revPBE gives TiWC2 (space group P4/mmm) a calculated VBM–CBM gap of 0.0 eV. LAK predicts that titanium molybdenum chromium nitride (TiMo₄Cr₃N₈) (space group P3m1) (pressurized to 4 GPa) has a DOS near E_F (about ±0.4 eV) of 0.521 states/eV per atom. PBEsol+D3 gives CdZnS2 (space group P3m1) a calculated E_g (direct) of 1.491 eV. LDA gives GeF₂ (space group P2₁2₁2₁) a hole effective mass (harmonic mean over directions) of 2.368 mₑ. r²SCAN+rVV10 predicts that ZrOTe (space group I4̄m2) (remark: doubtful) has a DOS near E_F (about ±0.2 eV) of 0.121 states/eV per atom. MACE-MPA-0 (machine-learned potential) gives copper tin oxide (CuSn₃O₄) (space group P4/mmm) a lowest optical phonon frequency at Γ (imaginary shown as negative) of -244.2 cm-1. PBEsol predicts that HfPbO₂S (space group Pmm2) (pressurized to 4 GPa) has an a-axis lattice constant of 4.058 Å, a length of lattice vector b of 5.022 Å, a unit cell dimension c of 4.058 Å, a ρ of 9.031 g/cm^3, an average nearest-neighbor distance ⟨d_NN⟩ of 2.293 Å and a minimum first-shell coordination distance d_min of O of 2.028 Å. PET-OMat-S (machine-learned potential) gives Ni₂IrGeSi₂ (space group Pm) (remark: without LO-TO splitting) a highest Γ-point phonon frequency of 390 cm-1. WC predicts that B2 ScCu has a DOS near E_F (about ±0.2 eV) of 0.655 states/eV per atom and a Fermi-surface average of v_F of 4.993 10⁵ m/s. PBE+D3(BJ) gives niobium tungsten molybdenum sulfide (NbWMo₂S₈) (space group Pmm2) a volume per atom of 18 Å³ per atom. LDA gives hafnium molybdenum nitride (Hf₃MoN₄) (space group Pmn2₁) (uniaxial [001] strain of +1.6%) an a-axis lattice constant of 5.683 Å, a length of lattice vector b of 5.941 Å, a unit cell dimension c of 5.238 Å, a ρ of 12.91 g/cm^3, an average nearest-neighbor distance ⟨d_NN⟩ of 2.211 Å and a minimum first-shell coordination distance d_min of Mo of 2.199 Å. HSE06 gives vanadium selenide (VSe) (space group Cmcm) a maximum local spin moment of 2.366 Bohr magnetons. PBEsol predicts that gallium aluminum nitride (GaAlN₂) (space group P3m1) (P3m1 ordered phase, 17% dissimilar pairs) has an energy relative to the P3m1 ordering with 33% unlike pairs of -1.345 meV per atom. rigid-ion Morse (force field) gives GeSiO₄ (space group Ima2) (pressurized to 3 GPa) a volume per atom of 16 Å³ per atom. CHGNet 0.3.0 (machine-learned potential) gives CuAu-I-type MnPt (remark: not the ground state; doubtful: it relaxed to a cell whose proportions differ from the given one's by over 8%; without LO-TO splitting) a highest Γ-point phonon frequency of 134 cm-1. MACE-MPA-0 (machine-learned potential) predicts that lanthanum palladium platinum silicide (La₂PdPtSi₄) (space group Amm2) has a volume per atom of 20 Å³ per atom.